{"compound": "N on O's site with added H near the interface of amorphous SiO2 on amorphous InGaZnO4", "system": "3.0 Å into the amorphous InGaZnO4 from interface 1", "method": "HISS", "remark": "one site in one model; a metastable level in HSE06; the glass itself may hold the carrier; the passivant doesn't stay bonded at the defect; includes a wider rearrangement of the stack; the same calculation in HSE06 missed its lab check", "transition level above valence band of amorphous InGaZnO4 (+2/+1) [eV]": 2.56}